Calculated properties

At the HSE12s level, MoRu [R-3m] shows a DOS near E_F (about ±0.2 eV) of 0.701 states/eV per atom and an avg. Fermi velocity v_F of 7.523 10⁵ m/s.